* EuAu in Pnma, no. 62: r2SCAN quadrupole coupling size (Au) 169 MHz, highest NQR line (Au) 92.0 MHz
* CuAuIn₂S₄ in Fmm2, no. 42, Sᵢ: HSE06 transition level above valence band (+1/0) 0.49 eV, transition level below conduction band (+1/0) 1.27 eV
* NiRh₂Pt₆ in C2/m, no. 12: r2SCAN + SOC magnetic anisotropy constant 2.10 MJ/m³, magnetic anisotropy energy 0.57 meV per magnetic atom, magnetic anisotropy field 13 T, magnetic hardness parameter 3.98, bound on the energy product 33 kJ/m³
* chalcopyrite copper indium ditelluride, In_{Cu}: DD-RSH-CAM (remark: further charges may be stable) transition level above valence band (+2/0) 0.96 eV, transition level below conduction band (+2/0) 0.38 eV
* KMgMoCl₆ in P-31c, no. 163: r2SCAN + SOC orbital moments (spins along c, Cl) 0.002 μB, orbital moments (spins along [1 −1 0], Cl) 0.002 μB
* Mn₂IBr₂F in P3m1, no. 156: r2SCAN + SOC orbital moments (spins along c, I) 0.011 μB, orbital moments (spins along [1 −1 0], I) 0.008 μB
* Ba₈BiP₄ in F-43m, no. 216: r2SCAN+rVV10 formation energy -1.09 eV per atom
* Sc₂Au₂Ga in P4/mbm, no. 127: r2SCAN quadrupole coupling size (Au) 219 MHz, highest NQR line (Au) 126 MHz
* P-3m1 HfS2(0001) on F-43m CuCl(111)A: r2SCAN+rVV10 with HSE06 band edges valence offset (film less substrate) -0.78 eV, conduction offset (film less substrate) -1.30 eV
* BaSr₄Au₂O₈ in I4/mmm, no. 139, V_{Au}: HSE06 (remark: further charges may be stable) transition level above valence band (+2/+1) 1.15 eV, transition level below conduction band (+2/+1) 1.87 eV, transition level above valence band (+1/-1) 1.25 eV, transition level below conduction band (+1/-1) 1.77 eV
* LaAu₂ in P6/mmm, no. 191: r2SCAN field gradient Vzz (Au) 35.6 ×10²¹ V/m², field gradient's asymmetry (Au) 0.00
* BaMgBiF in P4/nmm, no. 129, F_{Bi}: r2SCAN+rVV10 with HSE06 band edges (remark: further charges may be stable) transition level above valence band (+2/+1) 0.39 eV
* V4Cr3Ir in P4/mmm: r2SCAN + SOC orbital moments (spins along c, Ir) 0.046 μB, orbital moments (spins along a, Ir) 0.044 μB
* hexagonal Sb₂Te: r2SCAN + SOC (remark: The undoped crystal's own electrons and holes change the coefficient by 10 μV/K or more up to 10¹⁹ per cm³ at 300 K, up to 10²⁰ at 600 K and up to 10²⁰ at 900 K, and the second set's often at heavier doping and lower temperature too. Those values, of which some even have their sign reversed, hang on the gap, and on giving electrons and holes the same relaxation time. r2SCAN can close a real gap) undoped Seebeck coefficient (a, 300 K) 51 μV/K, undoped Seebeck coefficient (a, 600 K) 15 μV/K, undoped Seebeck coefficient (a, 900 K) -11 μV/K, undoped Seebeck coefficient (c, 900 K) -37 μV/K
* Sc₂GeTe₄ in C2/m, no. 12: r2SCAN + SOC (remark: The undoped crystal's own electrons and holes change the coefficient by 10 μV/K or more up to 10¹⁹ per cm³ at 600 K and up to 10²⁰ at 900 K, and the second set's often at heavier doping and lower temperature too. Those values, of which some even have their sign reversed, hang on the gap, and on giving electrons and holes the same relaxation time. r2SCAN usually makes a gap too narrow. HSE06 gives these bands a gap of 0.66 eV) undoped Seebeck coefficient (best conducting, 300 K) -91 μV/K
* Ru(0001)/LiAlO₂(100) stack: r2SCAN+rVV10 with HSE06 band edges electron barrier 2.83 eV
* In₀.₆₂₅Ga₀.₃₇₅P₀.₅Sb₀.₅/In₀.₈₁₂₅Ga₀.₁₈₇₅P₀.₆₈₇₅Sb₀.₃₁₂₅ interface, strained to GaSb (110): HSE06 + SOC electron barrier from the first layer into the second -0.186 eV, theoretical second layer's gap 0.460 eV
* EuGe3 in P63/mmc: r2SCAN+U Curie Weiss temperature -41 K
* Ir₂SnGe in Pmmn, no. 59, Ir-193 Moessbauer spectrometry: r2SCAN quadrupole splitting (Ir) -3.90 mm/s, field gradient Vzz (Ir) -25.1 ×10²¹ V/m², field gradient's asymmetry (Ir) 0.25
* Ba₂ZnN₂ in I4/mmm, no. 139, N_{Zn}, at the allowed chemical potentials that minimize its formation energy: r2SCAN with HSE06 band edges (remark: further charges may be stable) formation energy with Fermi level at valence band top (charge +3) -0.79 eV, formation energy with Fermi level at valence band top (charge +2) 0.10 eV, formation energy with Fermi level at valence band top (charge +1) 0.84 eV
* Li2HfO3 in C2/c, O vacancy, site 8f at 0.23 0.42 0.51: r2SCAN with HSE06 band edges transition level below conduction band (0/-1) 0.24 eV
* Ba₂YGaS₅ in Cmc2₁, no. 36: r2SCAN+rVV10 and r2SCAN hole polaron mass 2.1 m_e
* Fr2NaAu2 in C2/c, 197Au Mössbauer spectrum: r2SCAN quadrupole splitting (Au) -1.67 mm/s, field gradient Vzz (Au) -14.8 ×10²¹ V/m², field gradient's asymmetry (Au) 0.62
* monolayer GeS on Ir(110): r2SCAN+rVV10 (remark: the sheet didn't stay whole) change of vacuum level on adding the sheet -1.017 eV